Simulation summary

Crystal	Symmetry	System	Method	Remark	Result
the aqueous cleavage of the Si-O bond of Si(OSiH3)2F-OSiH3 (a cluster model of SiO2) by F⁻ with NH4⁺	-	3 further explicit waters, etchant at 1 mol/L, its parts already together, associative path	ωB97M-V/SMD//B3LYP-D4	this method missed its lab check	relative free energy ΔG of the adduct INT3 at 25 °C with the separated reactants as reference 50.1 kJ/mol; ΔG(separated reactants → adduct Int4) at 25 °C 48.3 kJ/mol; ΔG(isolated reactants → Si–O cleavage TS4) at 25 °C 55.6 kJ/mol; ΔG of the product complex vs. separated reactants (25 °C) 15.1 kJ/mol
free-standing fluorite (Fm-3m) CeO2(110) slab with 9 cation layers	-	clean slab	one-shot HSE06 on r²SCAN+rVV10 orbitals and geometries	not checked against measurements; one-shot gaps come out too wide in this compound; the k-mesh can miss a band edge	electron affinity E_vac − EC (avg. of both sides) 1.60 eV; calculated energy gap (counting any surface states) 4.06 eV
gas-phase dissociative ionization e⁻ + SiF(NMe2)2 → SiF(NMe2)⁺ + NMe2 + 2 e⁻	-	-	B2GP-PLYP-D3(BJ)//ωB97X-D3(BJ)	not checked against measurements	thermodynamic energy threshold E_thr at 0 K 10.68 eV
wurtzite AlN co-doped with Li (8.33% of cation sites) and Ta (8.33% of cation sites)	-	stress-free, Al40Li4Ta4N48 SQS supercell, one configuration	r²SCAN+rVV10	-	effective coordination number of Al 3.8; mean bond distance of Al to its bonded neighbours 1.885 Å; effective coordination number of Li 3.8; mean bond distance of Li to its bonded neighbours 2.038 Å; effective coordination number of Ta 4.1; mean bond distance of Ta to its bonded neighbours 1.955 Å
magnesia	Fm-3m	S on the O site, net spin moment: 0 μB for charge +4, 1 μB for charge +3	DD-r²SCAN	a lower electronic state was found; one charge is never the lowest (negative U); an unsure charge correction; one vibration describes it poorly; such values missed their lab check	Huang–Rhys factor in charge state +4, starting from the geometry of charge state +3 86; effective harmonic phonon energy of the q = +4 potential energy curve in the +4/+3 configuration coordinate diagram 42 meV; Huang–Rhys factor in charge state +3, starting from the geometry of charge state +4 110; effective harmonic phonon energy of the q = +3 potential energy curve in the +4/+3 configuration coordinate diagram 26 meV; 0 K emission peak width (FWHM) for capture of a CBM electron by the +4 charge state 0.65 eV
uncovered (111) face of aluminum	-	N atom (in C6H18HfN3; bonded to 2 C and Hf; one of 2 alike) of the adsorbed product of the step Hf(NMe2)4 → Hf(NMe2)3* + NMe2*, 0.91 nm⁻² coverage	r²SCAN+rVV10	the product may have lower forms	d(N–C) 1.45 Å; d(N–Hf) 2.03 Å; z − z(top heavy atom of the adsorbate-free surface) 3.5 Å
CO overlayer on HfN(100) with both Hf and N exposed	-	supercell area of 1.03 nm²	r²SCAN+rVV10//rev-vdW-DF2	not checked against measurements; the surface itself rearranges; at best metastable in rev-vdW-DF2; a forced packing, past saturation; the program warned about an electronic state	average adsorption energy per adsorbate at a coverage of 15.6 nm⁻² (negative if bound) -0.74 eV
CH4 on the clean, siloxane-closed (0001) surface of α-quartz SiO2	-	adsorbed as the whole molecule, 0.70 per square nanometre	r²SCAN+rVV10	-	closest nonbonded contact between adsorbate H and surface O 2.73 Å; maximum change in C–H bond length upon adsorption 0.002 Å
(111)-oriented diamond with hydrogen termination (one H per topmost C)	-	band of the rock of CH3 bonded to Si (mixed with the motion of the slab's own bonds; the higher in wavenumber of 2 such; 3 modes per cell) at the reacting site after the step C-H* + SiMe3(NMe2) → C-SiMe3* + HNMe2, 0.9 nm² surface cell	DFT-PBEsol	not checked against measurements; the product may have lower forms; less sure, as it couples to atoms that were held; rough, from few k-points	IR intensity per cell summed over both in-plane directions 100 km/mol
gaseous GeHFCl	-	name: chlorofluorogermyl radical	ωB97X-D3(BJ)	-	harmonic normal-mode frequency no. 1 of 6 counted from the lowest 190 cm^-1; harmonic normal-mode frequency no. 2 of 6 counted from the lowest 438 cm^-1; harmonic normal-mode frequency no. 3 of 6 counted from the lowest 620 cm^-1; harmonic normal-mode frequency no. 4 of 6 counted from the lowest 662 cm^-1; harmonic normal-mode frequency no. 5 of 6 counted from the lowest 703 cm^-1; harmonic normal-mode frequency no. 6 of 6 counted from the lowest 2047 cm^-1
splitting of chemisorbed SiClOH into adsorbed SiOH and a chlorine adatom on Si-terminated MoSi2(112) with the tetragonal structure	-	-	r²SCAN+rVV10//rev-vdW-DF2	not checked against measurements; the surface itself rearranges	energy of reaction with all species adsorbed separately -0.27 eV
gas-phase reaction SiH2(CH3)2 → SiH(CH3)2 + H	-	-	ωB97M-V//PBE0-D3(BJ)	not checked against measurements	ΔH_298K of reaction 395.3 kJ/mol